DFT results

Y2Sc3In3N8 [Pmm2] | DFT-PBE (remark: doubtful) | reciprocal of the direction-averaged inverse hole effective mass: 0.582 m_e
In2ScN3 [Cmc21] | DFT-PBE | reciprocal of the direction-averaged inverse hole effective mass: 1.448 m_e | modulus of rigidity (Hill average): 48.85 GPa | Hill-averaged Young's modulus: 130.0 GPa | frequency of the highest optical mode at Γ in the computed cell: 601.7 cm⁻¹ | Poisson's ratio (Voigt–Reuss–Hill average): 0.330 | isotropic aggregate V_P: 5.843 km s⁻¹
tetragonal TiZrCaPbO6 [I-4, #82] | mBJ | reciprocal of the direction-averaged inverse hole effective mass: 1.211 m_e
monoclinic ZnHgSe2O8 [Pm, #6] | PW91 (remark: doubtful) | reciprocal of the direction-averaged inverse hole effective mass: 2.850 m_e
orthorhombic AgLi4Cl3Br2 [Immm, #71] | DFT-PBEsol (remark: doubtful) | reciprocal of the direction-averaged inverse hole effective mass: 1.447 m_e
rhombohedral GeBi2Te4 [R-3m, #166], 2D slab, 2 ML | rVV10 | reciprocal of the direction-averaged inverse hole effective mass: 0.322 m_e
HfSnSi2O8 [I-4m2] | r²SCAN+rVV10 | reciprocal of the direction-averaged inverse hole effective mass: 2.323 m_e
monoclinic GaAlSc2SiO8 [Cm, #8] | DFT (r2SCAN) (remark: doubtful) | reciprocal of the direction-averaged inverse hole effective mass: 2.297 m_e
Sb2Se3 [Pnma], sheet, 2 layers | DFT (LDA) | reciprocal of the direction-averaged inverse hole effective mass: 0.743 m_e
monoclinic Ti2Hf2N4BrCl3 [Pm, #6] | optB88-vdW (remark: doubtful) | reciprocal of the direction-averaged inverse hole effective mass: 0.511 m_e
BaSrZr2O6 [R3m] | DFT-PBEsol (remark: doubtful) | reciprocal of the direction-averaged inverse hole effective mass: 1.288 m_e
monoclinic ZrHfSr2O6 [C2/m, #12] | DFT-PBEsol (remark: doubtful) | reciprocal of the direction-averaged inverse hole effective mass: 2.232 m_e